DFT results

r2SCAN meta-GGA run on the CsCl-type IrAl(110) / 7 atomic planes of Ti-terminated rock-salt TiN(111) / CsCl-type IrAl(110) junction, listed from the bottom up, matched at 6:10:6 surface cells, strained by up to 1.3%, each crystal's close-packed rows turned from the last one's by 19° then 19° (remark: an idealized interface) finished: net Bader charge per area of the lower IrAl = -5.9 e/nm², net Bader charge per area of the TiN = 11.8 e/nm², net Bader charge per area of the upper IrAl = -5.9 e/nm²